ordered MgZr₀.₅Ti₀.₅O₃ (space group R3, rhombohedral), superlattice, 1/1 stacking | HSE06 | formation energy per atom -3.19 eV per atom
ordered Ba₀.₅Sr₀.₅MgO₄ (space group C2, monoclinic), superlattice, 2/2 stacking | HSE06 | avg. distance from Sr to its 8 NNs 2.534 Å | avg. distance from Ba to its 8 NNs 2.653 Å
Al1 In1 Pt1 (space group P4/mmm, tetragonal), superlattice, 2/2 stacking | SevenNet-l3i5 (machine-learned potential) | bulk elastic modulus 107 GPa
B2 Ir1 Rh1 Sr1 (space group F222, orthorhombic), superlattice, 1/1 stacking | PBEsol | volume 15.0 Å3/atom
Ir2 Pd1 Pt2 V1 (space group Cm, monoclinic), superlattice, 2/2 stacking | OFR2 | electronic DOS in a window of about ±0.4 eV centered on the Fermi energy 1.089 states/eV per atom
Ag2 Cd2 La1 P4 Sc1 (space group P3m1, trigonal), superlattice, 1/1 stacking | PET-OMat-S (machine-learned potential) | VRH shear modulus G 35.90 GPa | isotropic Young's modulus in the Voigt–Reuss–Hill (VRH) scheme 92.87 GPa | elastic stiffness c11 133.8 GPa | elastic stiffness c12 50.10 GPa | elastic stiffness c13 49.22 GPa | elastic stiffness c33 111.8 GPa
Nb3 Si2 Ti3 (space group Pmm2, orthorhombic), superlattice, 1/1 stacking | MS-PBEl | electronic DOS in a window of about ±0.4 eV centered on the Fermi energy 0.865 states/eV per atom
ordered YSn₀.₅Ge₀.₅ (space group C2/m, monoclinic), superlattice, 2/2 stacking | HSE06 | volume 25.0 Å3/atom
ordered TaZrInAl₀.₅Ga₀.₅ (space group P4mm, tetragonal), superlattice, 1/1 stacking | HSE06 | bulk elastic modulus 128 GPa
Co3 Ir1 Nb1 Ta1 (space group R3m, rhombohedral) | r2SCAN | formation energy per atom -0.25 eV per atom
Hf4 Ni1 (space group I4/mmm, tetragonal) | PBEsol | volume 19.0 Å3/atom
GaAlSeS, sheet, two layers, parallel, Se over Se | LDA | calculated lowest direct bandgap 2.064 eV
ordered Mg₀.₅Cd₀.₅CoNiIn (space group P4̄m2, tetragonal), superlattice, 1/1 stacking | r2SCAN (remark: doubtful) | volume 15.0 Å3/atom
ordered LiLuPdSi₀.₅Ge₀.₅ (space group R3m, rhombohedral), superlattice, 1/1 stacking | PBEsol | volume 15.8 Å3/atom
Cr1 Rh3 Zn2 (space group P4/mmm, tetragonal) | PBEsol | formation energy per atom -0.25 eV per atom
ordered Ba₀.₅Sr₀.₅AuP (space group I4̄m2, tetragonal), superlattice, 1/1 stacking | SevenNet-l3i5 (machine-learned potential) | elastic stiffness c44 17.41 GPa | Γ-point frequency of the computational cell's topmost phonon branch 250.1 1/cm | Voigt-Reuss-Hill Poisson ratio ν_VRH 0.348 | longitudinal wave velocity of the polycrystalline aggregate 3.183 km s⁻¹ | transverse sound velocity v_t of the polycrystalline aggregate 1.535 km s⁻¹ | Debye temperature (elastic) 175.1 K
Co1 Fe1 Mo1 Pt1 (space group P4/mmm, tetragonal), superlattice, 2/2 stacking | BEEF-vdW (remark: doubtful) | electronic DOS in a window of about ±0.4 eV centered on the Fermi energy 0.917 states/eV per atom | spin polarization around the Fermi energy -29.40 % | max. atomic spin moment m_s 2.771 μ_B
Fe1 N4 Ru1 (space group P2₁2₁2, orthorhombic), superlattice, 2/2 stacking | PET-OMat-S (machine-learned potential) | volume 8.4 Å3/atom
aluminum monotelluride (AlTe) (space group Fm3̄m, cubic) | r²SCAN+D3(BJ) | volume 24.4 Å3/atom
Co2 Ga1 Ge1 (space group Fm3̄m, cubic) | PBEsol | formation energy per atom -0.24 eV per atom
Ge1 Ni1 Pt1 Sr1 (space group P2/m, monoclinic), superlattice, 1/1 stacking | AM05 | electronic DOS in a window of about ±0.4 eV centered on the Fermi energy 0.522 states/eV per atom
Cr8InGa (space group P4/m), 1 + 1 superlattice | LDA (remark: not the ground state; doubtful) | formation energy per atom 0.12 eV per atom
Fe1 V1 (space group Pm3̄m, cubic) | PBEsol | net spin moment 0.37 μ_B/atom [experimental value: saturation moment per atom = 0.49 μB (CuZn type, 0 K, ordered state)]
Al1 In1 N1 Ti2 (space group P2/c, monoclinic), superlattice, 2/2 stacking | r2SCAN | avg. distance from In to its 10 NNs 2.981 Å | avg. distance from Al to its 10 NNs 2.954 Å